We ran PBEsol (partly with r2SCAN force constants) + T-matrix and Boltzmann transport on interstitial Li (Li_i) in GaAs ([defect] = 1×10²⁰ cm⁻³, q = +1, ignoring scattering from mobile carriers) (remark: the same calculation in r2SCAN missed its lab check on dopants that give free carriers; the defect's scattering is probably a little low) and found that its reduction of the lattice thermal conductivity at 300 K is 14 % and its added thermal resistivity at 300 K is 4.7 m K/kW.

We ran HSE06 (partly with r2SCAN force constants) + T-matrix and Boltzmann transport on interstitial Mn in 4H-SiC in P63mc (4H polytype, charge +1, no free-carrier scattering, 1e20 defects/cm³, averaged over directions) (remark: the same calculation in r2SCAN missed its lab check on dopants that give free carriers; the defect's scattering is probably a little low) and found that its reduction of the lattice thermal conductivity at 300 K is 50 % and its added thermal resistivity at 300 K is 2.1 m K/kW.

When interstitial Ni (Ni_i) in zinc blende BP in F-43m (neutral defects at 1e20 cm⁻³) is calculated with r2SCAN + T-matrix and Boltzmann transport (remark: this method missed its lab check), the reduction of the lattice thermal conductivity at 300 K is 54 % and the added thermal resistivity at 300 K is 2.4 m K/kW.

When Nb on Mg's site in MgO in Fm-3m (neutral, 3 unpaired electrons, 1e20 defects/cm³) is calculated with r2SCAN + T-matrix and Boltzmann transport (remark: this method missed its lab check; leaves out scattering by the defect's spin or reorientation), the reduction of the lattice thermal conductivity at 300 K is 26 % and the added thermal resistivity at 300 K is 6.4 m K/kW.

When a Sb substitutional on Al (SbAl) in α-Al2O3 in R-3c (neutral defects, 1 × 10²⁰ cm⁻³, directionally averaged) is calculated with r2SCAN + T-matrix and Boltzmann transport (remark: this method missed its lab check; may not be converged in the phonon mesh), the reduction of the lattice thermal conductivity at 300 K is 32 % and the added thermal resistivity at 300 K is 12 m K/kW.

When a substitutional Te dopant (TeC) in C in Fd-3m (q = -1, S = 1/2, Te relaxed off-site, no electron-phonon scattering, defect density 1e20 cm⁻³) is calculated with PBEsol (partly with r2SCAN force constants) + T-matrix and Boltzmann transport (remark: the same calculation in r2SCAN missed its lab check on dopants that give free carriers; leaves out scattering by the defect's spin or reorientation; from a small supercell, whose images affect the defect strongly), the reduction of the lattice thermal conductivity at 300 K is 86 % and the added thermal resistivity at 300 K is 2.7 m K/kW.

When Mg on Zn's site in ZnInGaO4 in R3m (ordered model, neutral, 1e20 defects/cm³, averaged over directions) is calculated with r2SCAN + T-matrix and Boltzmann transport (remark: this method missed its lab check; the real, disordered material conducts heat much less well; probably a little high, from the phonon mesh), the reduction of the lattice thermal conductivity at 300 K is 5.7 % and the added thermal resistivity at 300 K is 2.4 m K/kW.

We ran PBEsol (partly with r2SCAN force constants) + T-matrix and Boltzmann transport on an O substitutional on As (OAs) in AlAs (off-centre O configuration, q = -1, n_def = 1 × 10^20 cm^-3, phonon–electron scattering omitted) (remark: the same calculation in r2SCAN missed its lab check on dopants that give free carriers; the defect's scattering is probably a little low) and found that its reduction of the lattice thermal conductivity at 300 K is 61 % and its added thermal resistivity at 300 K is 22 m K/kW.

When a Be substitutional on B (BeB) in cubic BAs ([defect] = 1×10²⁰ cm⁻³, q = -1, ignoring scattering from mobile carriers) is calculated with r2SCAN + T-matrix and Boltzmann transport (remark: this method missed its lab check on dopants that give free carriers), the reduction of the lattice thermal conductivity at 300 K is 79 % and the added thermal resistivity at 300 K is 2.6 m K/kW.

When N on O's site in monoclinic HfO2 in P21/c (threefold O site, charge -1, no free-carrier scattering, 1e20 defects/cm³, averaged over directions) is calculated with HSE06 (partly with r2SCAN force constants) + T-matrix and Boltzmann transport (remark: the same calculation in r2SCAN missed its lab check on dopants that give free carriers; the defect's scattering is probably a little low; the host's anharmonic force constants fit less well than usual), the reduction of the lattice thermal conductivity at 300 K is 2.9 % and the added thermal resistivity at 300 K is 2.3 m K/kW.